Computed values

Compound & Space group & Case & Theory & Remark & Result \\
\hline
CsLiTlBi & #160 & - & DFT-r2SCAN & - & a-axis length 4.924 Å; cell length c 21.59 Å; theoretical density 6.079 g/cc; mean nearest-neighbor separation 3.199 Å \\
AlBN$_2$ & #156 & +1.5% biaxial strain in the (0001) plane & DFT-r2SCAN & - & atomic volume 8.4 Å^3/atom \\
Ni$_2$Co$_7$ & #71 & +2% biaxial strain in the (100) plane, other dimensions held & DFT-PBEsol & - & net spin moment 1.43 μ_B/atom \\
TiSi$_3$O$_8$ & #10 & +0.5% biaxial strain in the (001) plane & rigid-ion Morse (force field) & - & atomic volume 8.9 Å^3/atom \\
Sn$_3$GeSi$_2$ & #21 & - & DFT-PBEsol & doubtful: it relaxed to a cell whose proportions differ from the given one's by over 8% & E − E(I$\bar{4}$m2 ordering) -0.206 meV atom⁻¹ \\
Mo2ReS4Se2 & Cm & at 2 GPa & r2SCAN+D3(BJ) & - & a-axis length 12.29 Å; b-axis lattice constant 3.199 Å; cell length c 9.536 Å; theoretical density 6.817 g/cc; mean nearest-neighbor separation 2.409 Å; min. Mo–1NN distance 2.374 Å \\
Sn$_3$Bi & #122 & - & rVV10 & doubtful: it includes the strain energy of another functional's geometry & formation enthalpy 0.06 eV atom⁻¹ \\
BaPbTaNbO$_6$ & #216 & - & PBEsol+DMFT & - & largest screened d-shell local moment in the paramagnetic phase 0.400 μB; maximum instantaneous local moment of a d shell 1.580 μB; quasi-particle mass in units of the bare band mass 1.256 \\
HfTiBr6 & P-31m & +4.5% biaxial strain in the (11-20) plane, other dimensions held & rev-vdW-DF2 & - & density of states within about 0.2 eV of the Fermi energy 0.809 states/eV per atom; spin polarization near E$_F$ 83.59 %; direction-averaged in-plane stress σ$_{ip}$ (positive for tension) 1.790 GPa \\
Pd$_2$InTe & #187 & - & rVV10 & - & atomic volume 21.7 Å^3/atom \\
Ge$_3$Si & #12 & +1.5% uniaxial strain along [100] & HSE06@PBE & - & theoretical band gap E$_g$ 0.85 eV \\
MgCd$_5$Te$_6$ & #21 & - & DFT-r2SCAN & - & m$_e$* 0.11 mₑ \\
Sc$_2$LiCu$_2$ & #139 & on the lattice of Sc2PtCu2 & r2SCAN+rVV10 & - & density of states within about 0.2 eV of the Fermi energy 0.562 states/eV per atom \\
Ge$_5$Si$_4$C & #44 & at 2.5 GPa & DFT-PBEsol & - & theoretical band gap E$_g$ 0.00 eV \\
C$_6$H$_4$BCl$_3$N$_2$S & #12 & - & rVV10 & - & theoretical band gap E$_g$ 1.85 eV \\
HfVMo$_2$N$_4$ & #156 & -0.5% biaxial strain in the (0001) plane & DFT-r2SCAN & doubtful: the average over energy may be far from the value at the Fermi level itself, and can even change the other way & density of states within about 0.2 eV of the Fermi energy 0.440 states/eV per atom \\